First-principles data

Formula  System  Theory  Remark  Energy relative to the stoichiometric interface (O2 reference at 0 K, uncorrected) [eV per O added]
MFM capacitor at 0 V (ferroelectric: Pca21 Hf0.5Zr0.5O2 (001), both electrodes: Si-terminated CoSi2 (001))  8 cation planes thick, ordered alloy, fluorite-type CoSi2 strained to fit the film, abrupt single-domain model, polarization counted from cubic fluorite, with 1/2 O added for each outermost cation at its top interface, polarized away from the top interface  LDA on r²SCAN+rVV10 geometries  not checked against measurements; the electrode is strained by up to 5.1%; includes any change in the interface's reconstruction  -4.17